{"formula": "C3TaZr2", "sg": "I4/mmm, tetragonal", "case": "P interstitial (P(i))", "xc": "DFT-r2SCAN", "change in total magnetization of the cell upon insertion of one P atom [Bohr magnetons]": 0.00}
{"formula": "AlCNb3", "sg": "Cmcm, orthorhombic", "case": "P interstitial (P(i))", "xc": "DFT-r2SCAN", "change in total magnetization of the cell upon insertion of one P atom [Bohr magnetons]": 0.00}